Simulation summary

When elpasolite cesium sodium yttrium fluoride (Fm-3m) is calculated with r2SCAN, the density is 4.44 g/cm³, the energy above competing phases is -24 meV/atom and the cohesive energy is 4.79 eV/atom.